Within r2SCAN+rVV10//rev-vdW-DF2, the reaction MoCp(CO)2(NO)(g) + 6 O2(g) → Mo(s) + 7 CO2(g) + 5/2 H2(g) + NO(g) (remark: this method missed its lab check, putting depositions too far uphill) is found to have a reaction energy (electronic) of -22.52 eV, a ΔrG at 200 °C, pi = 1 bar for every gas of -24.64 eV, a ΔrG at 300 °C, pi = 1 bar for every gas of -25.02 eV and a ΔrG at 400 °C, pi = 1 bar for every gas of -25.41 eV.

Within DFT-PBEsol, the rock-salt ZrN(001) / bcc W(110) junction (listed from the bottom up, matched at 4:6 surface cells, strained by up to 1.8%, each crystal's close-packed rows turned from the last one's by 11°) (remark: the same calculation in r2SCAN missed its lab check; an idealized interface) is found to have an adhesion energy of tungsten on ZrN of 2.61 J/m2.

Within DFT-PBEsol, wurtzite GaN with Zn on 25% of the cation sites and Zr on 25% of the cation sites (stress-free, one quasi-random Ga24Zn12Zr12N48 cell) (remark: not checked against measurements) is found to have a lattice parameter a of 3.317 Å and a c lattice parameter of 5.193 Å.

Within RPBE//r2SCAN+rVV10, the reaction HCl(g) → HCl(surface, split or whole) on hydroxylated α-quartz SiO2(0001) with 9.7 geminal silanols per nm², after adsorption of 1.4 HCl per nm² (1.44 nm² cell) (remark: not checked against measurements) is found to have an integral reaction energy at this coverage, averaged from zero coverage of -0.01 eV and a coverage-averaged reaction energy, 0.7 nm⁻² → this coverage of -0.01 eV.